First-principles data

formula & symmetry & system & functional & remark & result \\
\hline
H–Si(100)(2×1) with one Si–H bond per dimer atom & - & C atom (in C6H18N3V; bonded to 3 H and N; one of 6 alike) of the adsorbed product of the step Si-H* + V(NMe2)4 → Si-V(NMe2)3* + HNMe2, coverage 0.85 × 10¹⁴ cm⁻² & PBEsol ΔSCF on r2SCAN+rVV10 geometries & its lab check passed, but had no case like this; the product may have lower forms & C 1s BE (vs. E$_{vac}$ of the adsorbate-free surface, one-point calibration to experiment) 290.57 eV \\
monoclinic zirconium oxide & #14 & Ge–vacancy complex (GeZr–VO), charge +1, spin 1/2, on the O site with 3 Zr at a mean 2.09 Å, about C1 symmetry, nucleus: O with 1 Ge at 1.87 Å and 3 Zr at 2.19 to 2.34 Å, 1.87 Å from the atom with the most spin & r2SCAN on HSE06 geometries & this charge is never the stable one; in a test radical the isotropic part was over 25% off the all-electron value & isotropic ¹⁷O hyperfine constant A$_{iso}$ -10.5 MHz; ¹⁷O anisotropic hfi parameter (A∥ − a)/2 -3.98 MHz \\
AlN (space group P63mc) doped with 1.3×10²¹ cm⁻³ Tl (2.78% of the Al sublattice) & - & periodically repeated neutral dopants, lattice constants fixed at the undoped r2SCAN values, no SOC & HSE06 on r2SCAN geometries & not checked against measurements & ΔE of the lowest split CBM level (doped minus undoped) -0.633 eV; spectral weight (split conduction band edge, lowest level) 63 %; doping-induced shift of the second-lowest level of the split conduction band edge 0.569 eV; spectral weight of the second-lowest CBM-derived level 35 % \\
OH-terminated α-cristobalite SiO$_{2}$(101) with 4.9 single Si-OH groups per nm² & - & band of the Si-O stretch of OH bonded to Si (one mode per cell) at the reacting site after the step O-H* + Ir(EtCp)(cod) → O-Ir(cod)* + EtCpH (cod = 1,5-cyclooctadiene), cell area 1.6 nm² & r2SCAN+rVV10 & the product may have lower forms & mean length of the bonds involved in the stretch 1.627 Å; Cartesian IFC between the bonded atoms in the bond direction 26.4 eV/Å² \\
the aqueous cleavage of the Si-O bond of Si(OH)3-OSiH3 (a cluster model of SiO2) by H3PO4 & - & 2 further explicit waters, etchant at 1 mol/L, associative path & ωB97M-V/C-PCM//B3LYP-D4 & this method missed its lab check; a structure keeps a stray imaginary mode & G(TS1) − G(separated reactants) for Si–O formation at 25 °C 33.6 kJ mol⁻¹; relative free energy at 25 °C of the adduct formed as the second intermediate, with the sum of the isolated reactants set to zero 57.2 kJ mol⁻¹ \\
Fd-3m diamond containing 1.4×10²¹ cm⁻³ of substitutional Te (0.781% of all C sites) & - & neutral impurities periodically arranged on sites of 3m symmetry, cell dimensions from r2SCAN for the undoped crystal & r2SCAN meta-GGA & another form is close in energy, and other methods may prefer it & average linear lattice expansion if the cell were free to relax 0.899 %; linear lattice dilation per unit dopant density 6.49 Å^3 \\
Mo(110)/w-Al$_{0.67}$Sc$_{0.33}$N(0001)/Mo(110) capacitor in short circuit & - & 8 cation planes thick, ordered alloy with zigzag chains of the rarer cation, bcc Mo strained to fit the film, single domain, with 1/3 O added for each outermost cation at its top interface, polarized away from the top interface & HSE06 band edges on the r2SCAN+rVV10 line-up & this method missed its lab check; an interface reacted & E$_{C}$ − E$_{F}$ at the interface that the polarisation points away from 1.74 eV; electron SBH at the interface on the head side of the polarization vector 1.74 eV; hole barrier Φ$_{h}$ at the interface with negative bound polarization charge 2.49 eV; depth of the valence-band maximum below the electrode Fermi level (P toward the interface) 2.48 eV \\
bare Ni(111) & - & surface Ni atom (bonded to 9 Ni, and to O and C of the adsorbate; 0.1 Å above the adsorbate-free surface's top heavy atom) beside the adsorbed product of the step CoCp(CO)2 → Co(C5H5)(CO)* + CO*, coverage 1.20 per nm² & PBEsol ΔSCF on r2SCAN+rVV10 geometries & its lab check passed, but had no case like this; the product may have lower forms; about the mean of a spin-split line & XPS chemical shift of Ni 2p3/2 from the substrate component -0.12 eV \\
aq. Br$_{2}$ oxidation of Cd(OH)(H$_{2}$O)$_{2}$-SeH (Cd-Se bond, CdSe cluster model) & - & 3 additional explicit water molecules, 1 M etchant, stepwise oxidation & ωB97M-V/C-PCM//B3LYP-D4 & this method missed its lab check; includes the metal's uptake of water; the metal may hold too few waters & ΔG(separated reactants → reactant complex) at 25 °C -5.4 kJ mol⁻¹; Gibbs energy of the second intermediate relative to the separated reactants, with the bond intact and no new group other than water on the metal after the oxidant has split, 25 °C -90.9 kJ mol⁻¹; Gibbs energy of the third intermediate relative to the separated reactants (with the bond whole and no new group other than water on the metal after the oxidant has split, 25 °C) -106.9 kJ/mol; relative Gibbs energy of TS4 (Cd-Br bond forming, 25 °C, separated reactants = 0) -100.9 kJ mol⁻¹; Gibbs energy of the fourth intermediate relative to the separated reactants (with the bond whole and a new group other than water on the metal after the oxidant has split, 25 °C) -117.5 kJ/mol; Gibbs free energy of the product complex relative to the separated reactants at 25 °C -185.8 kJ mol⁻¹ \\
TiN(100) surface, no adsorbates or surface termination groups & - & reaction AlMe2* → AlMe* + Me* (further dissociation; following AlMe3 → AlMe2* + Me*; the grafted Al is bonded to one N of the surface), 1.16 nm² surface cell & r2SCAN+rVV10 & its electronic state is in doubt; the saddle may be that of another motion & Bader charge on the reacting Ti atom in the transition state 1.96 e; Bader charge on the reacting Al atom in the transition state 1.17 e; Bader charge on the reacting C atom in the transition state -0.41 e \\
boron nitride (BN) & #216 & N vacancy defect (VN), total magnetic moment 0 μB for q = +3 and 1 μB for q = +2 & HISS & such barriers missed their lab check, and real ones can be far lower & hole capture barrier E$_{b}$ (classical, CCD, initial charge state q = +2) 0.00 eV; Marcus-theory energy barrier to hole capture, initial charge +2 0.00 eV \\
amorphous indium-gallium oxide (1:5 In:Ga) & - & Ga atom (bonded to 4 O; 2.32 Å from the defect) at interstitial H (charge +1; as a hydroxyl; nearest metals Ga at 2.3 Å, Ga at 2.5 Å, In at 2.8 Å, Ga at 2.8 Å and In at 3.3 Å) & LAK on r2SCAN geometries & such values missed their lab check; a learned potential made the glass; includes a lasting rearrangement of the glass & ⁷¹Ga quadrupole coupling constant (C_Q) -16.4 MHz \\